First-principles data

(10-11) hexagonal MgB2 surface, film 8.5 angstroms in thickness by r2SCAN meta-GGA → work function 3.49 eV
SrLaCo (Cmcm), (100) surface, 5.9 Å film by r2SCAN meta-GGA (remark: doubtful: a label or description may not fit the structure that was computed) → work function 2.66 eV
(100) NiTiGeSi surface (#31), film 7.7 angstroms in thickness by DFT (PBEsol) → work function 4.36 eV
(110) InCuCoSc surface (#216), film 4.4 angstroms in thickness by DFT (PBEsol) → work function 3.55 eV
(100) RhBaB surface (#129), film 9.7 angstroms in thickness by r2SCAN+SOC → work function 2.74 eV
Au4PdCa5, slab cut parallel to the (110) plane, thickness: approx. 8 Å by HSE06 hybrid DFT → work function 2.85 eV
(110) MoNb2Ti surface (#225), film 6.8 angstroms in thickness by optB88-vdW → work function 4.67 eV
MgY2Sc, (110) film, about 7 Å thick by DFT (PBEsol) → work function 3.20 eV
(110) AlRuCrHf surface (#216), film 6.6 angstroms in thickness by r2SCAN meta-GGA → work function 4.36 eV
(100) Au7Pd4 surface (#2), film 9.6 angstroms in thickness by r2SCAN meta-GGA → work function 4.96 eV
Ir2Si (Pnma), (001) surface, 15.3 Å film by r2SCAN meta-GGA → work function 5.06 eV
Ti3AuAl2 (Cmmm), (100) surface, 5.8 Å film by HSE06 hybrid DFT → work function 4.02 eV
(100) AlAu2Ca2 surface (#15), film 14.8 angstroms in thickness by r2SCAN meta-GGA → work function 2.67 eV
Sn2RuLa5, slab cut parallel to the (010) plane, slab thickness of about 12 Å, indexed in the ordered cell, La atoms nearest the surface replaced with Lu by SG4 → work function 3.25 eV
(110) Mn4V5Ti surface (#123), film 8.1 angstroms in thickness by HSE06 hybrid DFT → work function 4.74 eV
(100) Zn4Cu4Hf surface (#139), film 16.8 angstroms in thickness by vdW-DF2 → work function 4.98 eV